Calculated properties

* anatase-type TiO2–GeO2 superlattice with (100) stacking, 2 and 2 cation planes in turn, stress-free, space group Pmna, the ideal anatase cell's axes: PBEsol on r2SCAN+rVV10 geometries (remark: not checked against measurements) a-axis Born effective charge averaged over the Ti atoms 5.17 e, mean Born effective charge Z*bb of Ti 6.36 e, avg. Ti Born effective charge (BEC, cc component) 5.46 e, a-axis Born effective charge averaged over the Ge atoms 5.05 e, mean Born effective charge Z*bb of Ge 4.31 e, avg. Ge Born effective charge (BEC, cc component) 4.18 e
* Ruddlesden-Popper Sr5Ti4O13 in which potassium occupies 2 of the Sr sites and tantalum occupies 2 of the Ti sites in each 2-formula-unit cell, lowest-energy arrangement found, stress-free, in C2, axes from the undistorted RP structure with a ≤ b: PBEsol on r2SCAN+rVV10 geometries (remark: not checked against measurements) a-axis Born effective charge averaged over the Ti atoms 6.89 e, mean Born effective charge Z*bb of Ti 6.89 e, avg. Ti Born effective charge (BEC, cc component) 5.62 e, a-axis Born effective charge averaged over the Ta atoms 7.80 e, mean Born effective charge Z*bb of Ta 7.81 e, avg. Ta Born effective charge (BEC, cc component) 6.56 e